DFT results

Conduction-band electrons in lithium hexahydridoplatinate(IV) (Li₂PtH₆) (space group Fm3̄m, cubic) was studied in r²SCAN + SOC, where its highest power factor over relaxation time (300 K) equals 8.4 ×10¹⁰ W/(m K² s), its highest power factor over relaxation time (600 K) equals 24 ×10¹⁰ W/(m K² s) and its highest power factor over relaxation time (900 K) equals 42 ×10¹⁰ W/(m K² s).
Conduction-band electrons in iron trigallide (FeGa₃) (space group P4₂/mnm, tetragonal) was studied in r²SCAN + SOC (remark: The undoped crystal's own electrons and holes change the coefficient by 10 μV/K or more up to 10¹⁹ per cm³ at 600 K and up to 10²⁰ at 900 K, and the second set's often at heavier doping and lower temperature too. Those values hang on the gap, and on giving electrons and holes the same relaxation time. HSE06 gives these bands a gap of 0.94 eV), where its highest power factor over relaxation time (with a coefficient of at least 100 microvolt per K, 300 K) equals 9.8 ×10¹⁰ W/(m K² s).